| crystal | system | functional | remark | q(EF = E_VBM), Si [e] | stable charge state with the Fermi level at the conduction band minimum of Si [e] |
|---|---|---|---|---|---|
| dangling bond on a silicon atom with two Si and one O nearest neighbors, in the vicinity of the SiO2/Si(001) interface | at a depth of 1.3 Å in the Si from interface 1 | HISS | one site in one model; shallow levels aren't counted | 1 | 0.00 |